RPBE//r2SCAN+rVV10 predicts that the removal of one surface atom as H2O(g) on surface-aminated monoclinic HfO2(001) with 3.8 × 10¹⁴ bridging NH2/cm² and 3.8 × 10¹⁴ bridging OH/cm², after adsorption of 5.7 × 10¹⁴ HF/cm² (simulation cell with a 1.05 nm² cross-section parallel to the surface) (remark: not checked against measurements; a rebuilt layer, which a real surface needn't reach; an upper bound; the starting surface has a lower form) has a removal energy (at the easiest site found, with any ligands taken from the surface) of 0.89 eV.
r2SCAN+rVV10 gives the removal of one surface atom as CO2(g) on diamond(100)-(2×1), with one H on each dimer atom, after adsorbing 15.8 O per nm² (simulation cell with a 1.01 nm² cross-section parallel to the surface) (remark: not checked against measurements; an upper bound) a removal energy (at the easiest site found, with any ligands taken from the surface) of 2.85 eV.
RPBE//r2SCAN+rVV10 predicts that the removal of one surface atom as WO2F2(g) on initially bare monoclinic WO3(001), after adsorbing 1.8 HF per nm² (1.08 nm² cell) (remark: not checked against measurements; an upper bound) has a removal energy (at the easiest site found, with any ligands taken from the surface) of 1.66 eV.
rev-vdW-DF2//r2SCAN+rVV10 predicts that the removal of one surface atom as GeO(g) on Ge(100)-(2×1):H (one H per dimer atom) with 6.3 O per nm² adsorbed (simulation cell with a 1.28 nm² cross-section parallel to the surface) (remark: not checked against measurements; a rebuilt layer, which a real surface needn't reach; an upper bound) has a removal energy (at the easiest site found, with any ligands taken from the surface) of 3.30 eV.
RPBE//r2SCAN+rVV10 gives the removal of one surface atom as Zr(g) on (100)-oriented ZrN with a clean surface (simulation cell with a 0.84 nm² cross-section parallel to the surface) (remark: not checked against measurements; an upper bound) a removal energy (at the easiest site found, with any ligands taken from the surface) of 8.31 eV.
RPBE//r2SCAN+rVV10 predicts that the removal of one surface atom as IrF4(g) on initially clean Ir(100) after adsorption of 13.6 F atoms per nm² (simulation cell with a 1.18 nm² cross-section parallel to the surface) (remark: not checked against measurements; an upper bound) has a removal energy (at the easiest site found, with any ligands taken from the surface) of 1.46 eV.
RPBE//r2SCAN+rVV10 gives the removal of one surface atom as TiBr4(g) on initially bare tetragonal SrTiO3(001), TiO2-ended, after adsorbing 5.0 HBr per nm² (1.21 nm² cell) (remark: not checked against measurements; a rebuilt layer, which a real surface needn't reach; an upper bound) a removal energy (at the easiest site found, with any ligands taken from the surface) of 2.16 eV.
r2SCAN+rVV10 gives the removal of one surface atom as SiCl4(g) on Cl/CoSi2(111) (Si-Co-Si trilayer termination) at 16.4 Cl nm⁻², from the clean surface (simulation cell with a 1.10 nm² cross-section parallel to the surface) (remark: not checked against measurements; a rebuilt layer, which a real surface needn't reach; an upper bound; r2SCAN+rVV10's magnetism here may be an artefact) a removal energy (at the easiest site found, with any ligands taken from the surface) of -1.62 eV.
rev-vdW-DF2//r2SCAN+rVV10 predicts that the removal of one surface atom as AsCl3(g) on In0.5Ga0.5As(110) + 16.5 Cl/nm² (adsorbed on the bare surface) (simulation cell with a 1.46 nm² cross-section parallel to the surface) (remark: not checked against measurements; a rebuilt layer, which a real surface needn't reach; an upper bound; the alloy is an ordered stand-in) has a removal energy (at the easiest site found, with any ligands taken from the surface) of 1.45 eV.
RPBE//r2SCAN+rVV10 gives the removal of one surface atom as ZrBr4(g) on hydroxylated monoclinic ZrO2(001), with 7.5 bridging OH per nm², after replacing 7.5 OH per nm² by Br (1.07 nm² cell) (remark: not checked against measurements; an upper bound) a removal energy (at the easiest site found, with any ligands taken from the surface) of -0.98 eV.
rev-vdW-DF2//r2SCAN+rVV10 predicts that the removal of one surface atom as Ni(g) on NiAl(110) + 13.0 N/nm² (adsorbed on the bare surface) (simulation cell with a 0.92 nm² cross-section parallel to the surface) (remark: not checked against measurements; a rebuilt layer, which a real surface needn't reach; an upper bound; its electronic state is in doubt; r2SCAN+rVV10's magnetism here may be an artefact) has a removal energy (at the easiest site found, with any ligands taken from the surface) of 5.49 eV.
r2SCAN+rVV10 gives the removal of one surface atom as GaF(g) on GaAs(110) + 13.3 F/nm² (adsorbed on the bare surface) (simulation cell with a 1.35 nm² cross-section parallel to the surface) (remark: not checked against measurements; a rebuilt layer, which a real surface needn't reach; an upper bound) a removal energy (at the easiest site found, with any ligands taken from the surface) of 4.68 eV.
r2SCAN+rVV10 gives the removal of one surface atom as GaCl3(g) on Cl-substituted GaN(0001) (8.6 OH replaced per nm², top Ga initially 75% OH-capped and 25% H2O-capped) (simulation cell with a 1.05 nm² cross-section parallel to the surface) (remark: not checked against measurements; a rebuilt layer, which a real surface needn't reach; an upper bound; the polar slab has an unscreened field; the starting surface has a lower form) a removal energy (at the easiest site found, with any ligands taken from the surface) of 4.04 eV.
RPBE//r2SCAN+rVV10 gives the removal of one surface atom as CO2(g) on 4H-SiC(000-1) slab whose top C atoms each carry one H, after adsorbing 2.0 O per nm² (simulation cell with a 0.98 nm² cross-section parallel to the surface) (remark: not checked against measurements; a rebuilt layer, which a real surface needn't reach; an upper bound; on the hexagonally stacked one of this polytype's two terraces) a removal energy (at the easiest site found, with any ligands taken from the surface) of 4.64 eV.
RPBE//r2SCAN+rVV10 gives the removal of one surface atom as H2O(g) on (001)-oriented anatase-phase TiO2 with HBr adsorbed on its previously bare surface at an areal density of 10.9 nm⁻² (simulation cell with a 1.28 nm² cross-section parallel to the surface) (remark: not checked against measurements; a lower structure may exist; a rebuilt layer, which a real surface needn't reach; an upper bound; the starting surface has a lower form) a removal energy (at the easiest site found, with any ligands taken from the surface) of -0.05 eV.
r2SCAN+rVV10 gives the removal of one surface atom as AlF3(g) on surface-fluorinated α-Al2O3(0001) having 15.3 bridge-bonded F/nm² and then taking up 5.8 HF/nm² (simulation cell with a 1.37 nm² cross-section parallel to the surface) (remark: not checked against measurements; a rebuilt layer, which a real surface needn't reach; an upper bound) a removal energy (at the easiest site found, with any ligands taken from the surface) of 4.35 eV.